Simulation summary

Task: estimate the SevenNet-0 (machine-learned potential) result for HfNbO6Pb2 (I4mm, #107).
Answer: relative energy E_rel (reference: P4/mmm structure) 4.39 meV atom⁻¹

Q: What does MACE-MPA-0 (machine-learned potential) give for CsLuTe2 (P6_3/mmc, #194)?
A: The incompressibility is 23 GPa.

Task: estimate the hybrid DFT (HSE06) result for Ti2PbN (R-3m) (remark: without LO-TO splitting).
Answer: ω_max(Γ) 592 1/cm

Q: What does hybrid DFT (HSE06) give for BiP3Rh4S4 (P1, #1) (P1-ordered, unlike-pair fraction 42%)?
A: The energy relative to the R3 ordering is -10.85 meV atom⁻¹.

Task: estimate the B3PW91 result for C10H4Cl2N4Se4 (P21/c).
Answer: theoretical minimum direct energy gap 2.597 eV

Task: estimate the DFT (r2SCAN) result for MnW5 (Cmmm) (no spin) (remark: doubtful: it includes the strain energy of another functional's geometry).
Answer: energy difference ΔE with respect to the ferromagnetically initialised state 354.1 meV per Mn atom

Task: estimate the DFT (PBEsol) result for As2GaIn3Sb2 (Fmm2, #42).
Answer: length of lattice vector a 8.731 Å, unit cell dimension b 8.776 Å, c lattice constant 12.39 Å, density ρ 5.652 g cm⁻³, mean NN distance 2.597 Å and shortest bond length from In to its first coordination sphere 2.654 Å

Q: What does DFT (PBEsol) give for Ag2CdSSe3Zr (Amm2, #38)?
A: The formation enthalpy is -0.53 eV atom⁻¹.

Q: What does DFT (r2SCAN) give for CdIn4P4Se (R3m, #160)?
A: The me* is 0.07 m_e.

Q: What does MACE-MPA-0 (machine-learned potential) give for AuBr3ClFe (P1, #1) (remark: doubtful: it relaxed to a cell whose proportions differ from the given one's by over 8%)?
A: The mean atomic volume is 41.0 Å³ per atom.

Q: What does DFT (PBEsol) give for C2CoPr (Cc, #9)?
A: The formation enthalpy is -0.36 eV atom⁻¹.

Q: What does hybrid DFT (HSE06) give for N2PU2 (I4/mmm, #139) (remark: doubtful: differences from other cells or methods may come from unequal k-meshes, smearings or other settings)?
A: The largest local spin magnetic moment μ_spin is 1.195 μB.
When N2PU2 (P-3m1) is measured, the ordered moment is 1.7 μB (for U, 4.2 K).

Q: What does MS-B86bl give for CdZnTe2 (Pna21) (remark: doubtful: it includes the strain energy of another functional's geometry)?
A: The formation enthalpy is -0.43 eV atom⁻¹.

Task: estimate the MACE-MPA-0+D3(BJ) (machine-learned potential) result for HfO6Pd2 (P-31m, #162) (remark: without LO-TO splitting).
Answer: ω_max(Γ) 701 1/cm

Task: estimate the DFT (r2SCAN) result for Al2MoTi3 (Cmmm, #65).
Answer: density of electronic states g(E) within roughly 0.4 eV on either side of the Fermi level 0.567 states/eV per atom

Task: estimate the PBEsol+DMFT result for Fe6GeIn (P4/mmm, #123) (shear strain of +3% between the [110] and [001] directions).
Answer: theoretical band gap 0.00 eV

Q: What does DFT (PBEsol) give for BeZn4S5 (R3m)?
A: The formation enthalpy is -0.84 eV atom⁻¹.

Task: estimate the DFT-LDA result for Ta4FeP (P4/mcc) (+2.4% biaxial strain in the (001) plane) (remark: doubtful).
Answer: extinction coefficient k at 589 nm 3.078

Task: estimate the optB86b-vdW result for CuIrSc2 (Fm-3m, #225).
Answer: density of electronic states g(E) within roughly 0.2 eV on either side of the Fermi level 0.600 states/eV per atom, average Fermi velocity 4.780 10⁵ m/s, shear modulus (VRH average) 48.56 GPa, Hill-averaged Young's modulus 130.0 GPa, C11 176.8 GPa and C12 112.4 GPa

Q: What does PET-OMat-S (machine-learned potential) give for VGeO4 (Pmmn)?
A: The shear modulus (VRH average) is 118.4 GPa, the Hill-averaged Young's modulus is 301.0 GPa, the maximum zone-centre phonon frequency ω_max of the modelled cell is 759.9 1/cm, the energy relative to the I41md ordering is 1.105 meV atom⁻¹, the isotropic Poisson ratio (VRH) is 0.271 and the longitudinal sound velocity vl (polycrystalline) is 8.527 km s⁻¹.

Q: What does DFT (r2SCAN) give for Pt4S (P-42_1c, #114) (under an applied pressure of 10 GPa)?
A: The length of lattice vector a is 5.140 Å, the c lattice constant is 5.550 Å, the density ρ is 18.40 g cm⁻³, the mean NN distance is 2.328 Å, the shortest bond length from S to its first coordination sphere is 2.328 Å and the largest S–ligand distance in the first coordination shell is 2.534 Å.

Q: What does r²SCAN+rVV10 give for C10H18Br2N4S2Sn (P-1, #2) (remark: doubtful: the cell's symmetry or starting geometry may have kept it from a lower structure)?
A: The me* is 3.32 m_e.

Q: What does DFT (r2SCAN) give for Ta5W3 (R32, #155) (-1% [0001] uniaxial strain)?
A: The theoretical band gap is 0.00 eV.

Task: estimate the hybrid DFT (HSE06) result for β-molybdenum disilicide.
Answer: strong optical absorption onset E_onset at 10 μm⁻¹ 1.685 eV, spectral reflectance at 589 nm 50.90 %, n at 589 nm 5.691, n at 193 nm 3.241 and extinction coefficient k at 193 nm 3.461
Measurements on MoSi2 (C11b, I4/mmm) find a refractive index of 4.781 (single crystal, at 619.9 nm, along c, ellipsometry).